First-principles data

r2SCAN+rVV10 predicts that a shorted capacitor of wurtzite Al0.67Sc0.33N (0001) between Al(111) electrodes (8 cation planes thick, ordered alloy with zigzag chains of the rarer cation, fcc Al strained to fit the film, abrupt single-domain model, with 1/3 N added for each outermost cation at its top interface, polarized toward the top interface) (remark: not checked against measurements; an electrode reconstructed) has an electric field in the film perpendicular to the interfaces (positive in the polarisation direction) of 0.0 MV/cm. r2SCAN-D4//ωB97X-D3(BJ) gives the C₂H₄⁺ + Ni(CO) + 2e⁻ fragmentation channel of gas-phase Ni(C₂H₄)(CO) under electron impact (remark: not checked against measurements) a thermodynamic threshold energy at 0 K of 12.17 eV. optB88-vdW//rev-vdW-DF2 gives the dissociation of adsorbed Mo(NH₃)F₄ into adsorbed Mo(NH₃)F₃ and F on Mo/N-terminated β-Mo₂N(001) (remark: this method puts whole depositions too far uphill) a reaction energy relative to isolated adsorbed species, without coadsorbate interactions of 0.29 eV. r2SCAN+rVV10 with PBEsol's Born charges and ε∞ gives TiO₂:La,F (rutile, 2 La_Ti + 2 F_O in 8 f.u.) (lowest arrangement found, stress-free, space group P1, the ideal rutile cell's axes a ≤ b, single domain at 0 K and fixed strain) (remark: this method missed its lab check; the rutile cell is partly reconstructed; undoped rutile TiO2 comes out much too soft) a ⟨ε_s⟩ of 33.8, an ε_a(0) of 26.8, a static relative permittivity along the b axis of 27.5 and a c-axis static dielectric constant of 47.0. ωB97X-D3(BJ) gives gaseous IrH2Cl(CO)3 a molecular dipole moment of 4.13 D. B3LYP-D4/C-PCM with no outer waters gives aqueous [Ge(HO2)(OH)5]²⁻ (octahedral, singlet, ligand bound by 1 O, protonated at O; ligand, in any protonation state: peroxide) a largest harmonic vibrational wave number ν̃ of 3808 cm^-1. rev-vdW-DF2 predicts that Co(NO) on Si-terminated CoSi₂(111) (remark: this method missed its lab check) has an energy of formation from Co(s), NH₃(g), H₂O(g) and H₂(g) of 1.16 eV. optB88-vdW//r2SCAN+rVV10 gives the reaction O-H* + WCl5 → O-WCl4* + HCl at a full inhibitor layer of (dimethylamino)trimethylsilane (bound by SiMe3(NMe2) + H* → SiC3H9* + C2H7N; 2.7 per nm²), less one molecule per cell, on non-crystalline Al₂O₃ with 7.2 surface OH groups per square nanometer (1.11 nm² cell) (remark: not checked against measurements; an unconfirmed saddle; one patch of a glass that a learned potential made; the slab has a lower form) a transition-state energy relative to the separated reactants of -1.51 eV, an activation barrier from the adsorbed state of 0.18 eV and a ΔE_TS = E_TS(with inhibitor) − E_TS(without inhibitor), best site on each surface of -0.10 eV. r2SCAN+rVV10 with HSE06 band edges predicts that an As-for-Cd substitution in wurtzite cadmium monosulfide (space group P6₃mc) (remark: a charge may not be stable) has a (2+/+) thermodynamic transition level above the valence band edge of 0.26 eV and a (2+/+) thermodynamic transition level below the conduction band edge of 1.97 eV. PBEsol + defect scattering theory predicts that a W-for-Sc substitution in Al₃Sc (scandium trialuminide) (space group Pm3̄m) (remark: not checked against measurements) has a dρ_0/dc (c → 0) of 12.6 μΩ cm per at.%. HSE06 on r2SCAN geometries gives an O atom (bonded to 1 In and 2 Ga; 3.18 Å from the defect) at interstitial H (charge -1; as H on metal; nearest metals In at 1.9 Å, Zn at 1.9 Å, In at 2.3 Å, Ga at 3.1 Å and In at 3.3 Å) in reduced-density amorphous InGaZnO₄ (ρ = 4.75 g cm⁻³) (remark: such values missed their lab check; a learned potential made the glass; usually not the lowest form at this charge; includes a lasting rearrangement of the glass) a ¹⁷O QCC (C_Q) of 6.28 MHz. rev-vdW-DF2//r2SCAN+rVV10 gives the reaction [C4H7O]* + Mo(PhEt)2 → [C4H7O]Mo(PhEt)* + PhEt (Mo(PhEt)2 = bis(ethylbenzene)molybdenum) at a full inhibitor layer of butanal (bound by butanal → C4H7O* + ½ H2; 5.6 per nm²) on pristine (100) surface of TiN (1.78 nm² cell) (remark: not checked against measurements; the separated products may be too high) a reaction energy from the separated reactants to the separated products of 1.90 eV.